Co₄Pt₄Cu [C2/m]
functional: r²SCAN
calculated density: 15.07 g/cm³
ΔE vs. competing phases: 108 meV/atom
atomization energy per atom: 5.10 eV/atom
density of states at the Fermi level: 0.67 per eV per atom

zinc pyroarsenate [Fdd2]
functional: HSE
computed E_gap: 4.4 eV

CoGa2S4 [I-4]
functional: r2SCAN+rVV10
calculated density: 3.82 g/cm³
ΔE vs. competing phases: -17 meV/atom
atomization energy per atom: 4.08 eV/atom

Na₃SbO [P1]
functional: r²SCAN
calculated density: 3.09 g/cm³
ΔE vs. competing phases: 53 meV/atom
atomization energy per atom: 2.77 eV/atom

Zr2IrAu3 [Amm2], (100) surface, sites: 2
functional: the study of adsorption in the RPA (on RPBE's orbitals and structures)
ΔE_RPA(top − best non-top site) for CO: 0.12 eV

Ir5Si3 [R-3m]
functional: r²SCAN
net magnetic moment μ: 0.0 Bohr magnetons per atom

Ni₃GaTe₂ [P6₃/mmc]
functional: r²SCAN
E_f: -0.3 eV/atom

Ti₃H [P3̄m1]
functional: r²SCAN
modulus of elasticity in shear: 45 GPa
Young's modulus (Y): 119 GPa

LiAl₂PN₄ [Pmn2₁]
functional: r2SCAN+rVV10
net magnetic moment μ: 0.0 Bohr magnetons per atom

ErPt3Ga2 [P63/mmc], (0001) surface
functional: RPBE
remark: on (0001), nearest to Ga and Pt
activation barrier Ea for dissociating gaseous CO₂ on the surface, calculated with the RPBE functional: 1.74 eV
DFT-RPBE energy of side-by-side CO₂ dissociation products: 1.25 eV
CO₂ dissociation TS energy (RPBE): 1.74 eV

Y7HfW7SiO32 [P1]
functional: r2SCAN+U
mean atomic volume: 12 Å^3/atom

Mg₂₃AuW₇ReO₄₈ [P1]
functional: r2SCANh
mean atomic volume: 10 Å^3/atom

lithium scandate [P6₃/mmc]
functional: HSE
net magnetic moment μ: 0.0 Bohr magnetons per atom

TlIr₂O₄ [Pmmn], treated as non-magnetic
functional: r²SCAN
mean atomic volume: 16 Å^3/atom

MgBe₂P₂ [P3̄m1]
functional: the study of doping limits (r2SCAN+rVV10, against HSE06's band edges)
EF − EV at the p-type doping limit: -0.61 eV
upper limit of the Fermi level under n-type doping, measured down from the CBM: -0.02 eV

Nb₂CoAl₃ [Pmna]
functional: r²SCAN
mean E_vac for a set of vacancies: 2.68 eV

Ni2Pd [P2/m]
functional: r²SCAN
calculated density: 10.10 g/cm³
ΔE vs. competing phases: 48 meV/atom
atomization energy per atom: 4.41 eV/atom
density of states at the Fermi level: 0.80 per eV per atom

Mo10Ru15Ir14Zn21 [C2/m]
functional: r²SCAN
bulk elastic modulus: 227 GPa

Lu₂O₂Te [Pnma]
functional: HSE
computed E_gap: 2.4 eV

Ag₂TeF₆ [P4₂/mnm]
functional: HSE
computed minimum direct band gap: 4.40 eV

thorium ditelluride [P3̄m1], temperature: 700, phases: crystal
functional: r2SCAN+rVV10
AIMD crystal volume at 700 K: 41.14 Å^3/atom

Mg8Hg3Al2Se12S2 [P-4m2]
functional: HSE
computed E_gap: 1.6 eV

Cs₅Na₄Te₄ [I4/mmm]
functional: r2SCAN+rVV10
calculated density: 3.73 g/cm³
ΔE vs. competing phases: 22 meV/atom
atomization energy per atom: 2.55 eV/atom
density of states at the Fermi level: 0.13 per eV per atom

(101)-oriented osmium digermanide surface [Cmce]
functional: r2SCAN+rVV10
surface energy: 1.4 J/m^2

In₈Al₄SbAs₁₁ [Cm]
functional: r2SCAN+rVV10
net magnetic moment μ: 0.0 Bohr magnetons per atom

BaTiSiO₅ [P2₁/c]
functional: HSE
computed minimum direct band gap: 5.27 eV
computed band-gap energy (incl. SOC): 5.26 eV
calculated density: 4.15 g/cm³
ΔE vs. competing phases: 33 meV/atom

SrGeN₂ [P2₁2₁2₁]
functional: an optimally tuned hybrid (PBE-based, with a spin-orbit correction)
computed band gap indirectness (E_dir − Eg) from the optimally tuned hybrid: 0.00 eV

LiMg₃Mn₃Ti₇N₁₄ [P1]
functional: r²SCAN
mean atomic volume: 10 Å^3/atom

Al2SbAs [P-4m2]
functional: HSE
computed minimum direct band gap: 1.33 eV
computed band-gap energy (incl. SOC): 1.14 eV

Y₂ZnTe₄ [Pnma]
functional: r2SCAN+rVV10
E_f: -1.3 eV/atom

K₃SnCl₅ [P2₁/c]
functional: r²SCAN
net magnetic moment μ: 0.0 Bohr magnetons per atom

TaRuTe4 [C2/m]
functional: r²SCAN
calculated density: 7.92 g/cm³
ΔE vs. competing phases: 19 meV/atom
atomization energy per atom: 4.28 eV/atom
density of states at the Fermi level: 0.38 per eV per atom